Calculated properties

Ca₂LaZn₂Si₂ (R-3m, no. 166)
functional: r²SCAN+rVV10
lightness in the CIE L*a*b* color space: 73
a* value: 1
yellowness (b*): 3
CIELAB chroma C*: 3

Ba6Bi2ON (Fm-3m)
functional: r²SCAN+rVV10
lightness in the CIE L*a*b* color space: 63
a* value: -2
yellowness (b*): -2
CIELAB chroma C*: 3

CeBiNpN₂ (I4mm, no. 107)
functional: DFT (r2SCAN)
lightness in the CIE L*a*b* color space: 69
a* value: 4
yellowness (b*): 7
CIELAB chroma C*: 8

TiIrGe (P-62c)
functional: DFT (r2SCAN)
lightness in the CIE L*a*b* color space: 78
a* value: 3
yellowness (b*): -1
CIELAB chroma C*: 3

HfPdZnAl (F-43m)
functional: DFT (r2SCAN)
lightness in the CIE L*a*b* color space: 73
a* value: 6
yellowness (b*): 8
CIELAB chroma C*: 10

Mg₂ZrSn (P4/mmm, no. 123)
functional: DFT (r2SCAN)
lightness in the CIE L*a*b* color space: 75
a* value: 2
yellowness (b*): 3
CIELAB chroma C*: 4

Nb₄VB₆ (Cmmm, no. 65)
functional: DFT (r2SCAN)
lightness in the CIE L*a*b* color space: 77
a* value: 1
yellowness (b*): 3
CIELAB chroma C*: 3

La4Rh7As6 (Im-3m)
functional: DFT (r2SCAN)
lightness in the CIE L*a*b* color space: 73
a* value: 4
yellowness (b*): 9
CIELAB chroma C*: 9

Ba₃YMg₄ (P4/mmm, no. 123)
functional: DFT (r2SCAN)
lightness in the CIE L*a*b* color space: 75
a* value: 1
yellowness (b*): -4
CIELAB chroma C*: 4

CaScB₁₂ (P4/mmm, no. 123)
functional: DFT (r2SCAN)
lightness in the CIE L*a*b* color space: 63
a* value: -1
yellowness (b*): 1
CIELAB chroma C*: 1

CrRhO4 (I41md)
functional: r²SCAN+U
lightness in the CIE L*a*b* color space: 51
a* value: 3
yellowness (b*): -10
CIELAB chroma C*: 10

LaPtGe (P-6m2, no. 187)
functional: DFT (r2SCAN)
lightness in the CIE L*a*b* color space: 71
a* value: 11
yellowness (b*): 8
CIELAB chroma C*: 14